First-principles data

| crystal | symmetry | system | theory | remark | result |
|---|---|---|---|---|---|
| CaAg₂In₅ intermetallic | Immm, #71 | Li-on-Ag substitution (LiAg), on 1 of 6 sublattice sites | DFT-LDA | - | DOS near E_F (about ±0.4 eV) 0.329 states/eV per atom |
| MnCoSn₄ intermetallic | C2/m, #12 | Fe-on-Co substitution (FeCo), on 1 of 4 sublattice sites | DFT (PBEsol) | doubtful | DOS near E_F (about ±0.4 eV) 0.576 states/eV per atom; DOS spin polarization near E_F 2.35 %; total magnetization of the cell 0.155 μ_B; maximum local spin moment 3.361 μ_B |
| Hf4CoBi2 | C2/c | Ru substituting for Co, 1 in 4 | r2SCAN meta-GGA | - | cell length a 12.19 angstrom; b-axis length 11.02 angstrom; unit-cell parameter c 5.209 angstrom; average nearest-neighbor distance at the 10-coordinate dopant site 2.702 angstrom; volumetric strain based on volume per atom 1.137 % |
| La₄Sn₃ intermetallic | I-43d, #220 | neutral La vacancy defect (VLa), 28-atom host supercell | r2SCAN meta-GGA | - | average nearest-neighbor outward relaxation at the defect site -0.033 angstrom; maximum host-atom displacement 0.423 angstrom |
| gold gallium tin antimonide (Au₄GaSnSb₂) | I4/mmm, #139 | neutral Sb antisite on the Au site (SbAu) (next to 1 Ga, 4 Sb and 1 Sn), 32-atom host supercell | DFT-LDA | - | DOS near E_F (about ±0.4 eV) 0.427 states/eV per atom |
| Ba₃Sr₃AgZn₂ intermetallic | P31m, #157 | neutral Sr vacancy defect (VSr), 27-atom host supercell | r2SCAN meta-GGA | - | DOS near E_F (about ±0.4 eV) 1.151 states/eV per atom |
| CaPd₂Au₄ intermetallic | I4/mmm, #139 | - | DFT (PBEsol) | - | bulk elastic modulus 136 GPa |
| lanthanum nickel oxide (LaNiO₂) | P4/mmm, #123 | K-on-La substitution (KLa), on 1 of 8 sublattice sites | DFT (PBEsol) | doubtful | DOS spin polarization near E_F -15.08 % |
| Ge₃SeS₂ | Ima2, #46 | - | rev-vdW-DF2 | - | E_f -0.26 eV atom⁻¹ |
| titanium hafnium niobium carbide (TiHf₄NbC₆) | P3m1, #156 | Zr-on-Hf substitution (ZrHf) (site 1 of 4), on 1 of 16 sublattice sites | DFT-LDA | doubtful: it includes the strain energy of another functional's geometry | substitution energy E_sub 0.28 eV |
| VW₃Cr₄ intermetallic | P4/mmm, #123 | (110) slab, 8.4 Å thin film | SevenNet-l3i5 (machine-learned potential) | - | surface energy γ 3.40 J m-2 |
| Pb2SnSe2Te | P-3m1 | - | MS2 | - | calculated width of the largest electronic gap close to E_F 0.230 eV; calculated HOMO-LUMO energy gap ΔE_HL 0.230 eV |
| Mg3PdCu | Cmcm | (100) surface, 4.5 Å film | HSE06 hybrid DFT | - | calculated electronic band gap 0.00 eV |
| MnPt4Pd3 | C2/m | Cu substituting for Pd (next to 4 Mn and 8 Pt), 1 in 12 | SevenNet-0 (machine-learned potential) | - | substitution energy E_sub 0.37 eV |
| MnPt3O8 | - | sheet | LDA+U | - | VBM depth below vacuum 7.43 eV |
| NbW3S6Se2 | P-6m2 | neutral Se vacancy, 36-atom cell, from the pure elements | SevenNet-l3i5 (machine-learned potential) | doubtful: it includes the strain energy of another functional's geometry | formation energy 1.00 eV |
| ruthenium iridium silicide (Ru₇IrSi₈) | Fmmm, #69 | neutral Ru vacancy defect (VRu) (site 3 of 3), 32-atom simulation cell, with respect to the elemental phases | optB88-vdW | doubtful: it includes the strain energy of another functional's geometry | formation energy 1.10 eV |
| lanthanum nickel silicide (La₂Ni₉Si) | Cmmm, #65 | Y-on-La substitution (YLa), on 1 of 6 sublattice sites | rev-vdW-DF2 | - | DOS near E_F (about ±0.4 eV) 0.910 states/eV per atom |
| GeAs₂ | C2/m, #12 | - | r2SCAN meta-GGA | - | average volume per atom 19.5 A^3/atom |
| Nb2Zn3Ga | R-3m | - | r2SCAN meta-GGA | - | DOS near E_F (about ±0.4 eV) 0.406 states/eV per atom |
| ordered Cd₀.₅Hg₀.₅S₀.₅Se₀.₅ | P3m1, #156 | neutral Hg vacancy defect (VHg) (next to 3 S and 1 Se), 36-atom host supercell | r2SCAN meta-GGA | - | average nearest-neighbor outward relaxation at the defect site -0.108 angstrom; maximum host-atom displacement 0.236 angstrom |
| MgHfZrAg intermetallic | P4mm, #99 | (110) slab, 8.9 Å thin film | MACE-MPA-0 (machine-learned potential) | - | surface energy γ 1.29 J m-2 |
| molybdenum boride (MoB) | C2/c, #15 | - | r2SCAN meta-GGA | - | cell length a 3.147 angstrom; b-axis length 8.489 angstrom; unit-cell parameter c 3.084 angstrom |
| K₄Ag₂SbBi | Amm2, #38 | neutral Bi antisite on the Sb site (BiSb), 32-atom simulation cell, with respect to the elemental phases | r²SCAN+rVV10 | - | formation energy 0.35 eV |